DFT (PBE) gives LuLa3O6 in R-3, No. 148 (remark: doubtful) a hole effective mass mh* harmonically averaged over directions of 2.304 m_0.
PBE+D3(BJ) predicts that InNaCl4 in P3m1, No. 156 (remark: doubtful) has a hole effective mass mh* harmonically averaged over directions of 2.901 m_0.
mBJ gives Zn3CaO4 in Amm2, No. 38 (+1% biaxial strain in the (010) plane) a hole effective mass mh* harmonically averaged over directions of 1.483 m_0.
rSCAN gives ScLa5O9 in R3, No. 146 (remark: doubtful) a hole effective mass mh* harmonically averaged over directions of 6.121 m_0.
PBE+D3(BJ)-ATM gives rutile GeO2 in P42/mnm, No. 136 (+0.5% biaxial strain in the (001) plane) a hole effective mass mh* harmonically averaged over directions of 1.335 m_0, an energy relative to the unstrained structure of 0.481 meV atom⁻¹ and a mean in-plane stress σ∥ (positive = tensile) of 1.640 GPa.
DFT (PBE) predicts that Ca2SbTaO6 in I4/m (at 2 GPa) has a hole effective mass mh* harmonically averaged over directions of 0.379 m_0.
DFT (PBEsol) gives In3ScO6 in R3, No. 146 (-2% uniaxial strain along [11-20]) (remark: doubtful) a hole effective mass mh* harmonically averaged over directions of 1.814 m_0.
DFT (r2SCAN) gives SnSiC2 in P3m1 a hole effective mass mh* harmonically averaged over directions of 0.504 m_0, a polycrystalline shear modulus in the Voigt-Reuss-Hill approximation of 124.9 GPa, an aggregate Young's modulus Y (VRH) of 302.0 GPa, an elastic modulus C11 of 351.7 GPa and an elastic modulus C12 of 91.54 GPa.